Calculated properties

[r2SCAN on r2SCAN+rVV10 geometries] hydroxylated w-ZnO(0001) with a bridging OH coverage of 5.6 nm⁻², Sn atom (in I3Sn; bonded to 3 I, and to 2 O of the surface) of the adsorbed product of the step O-H* + SnI4 → O-SnI3* + HI, surface concentration Γ = 0.92 nm⁻² (remark: the slab has an unscreened polarization field; the product may have lower forms): Bader charge of Sn (ground state) = 1.83 e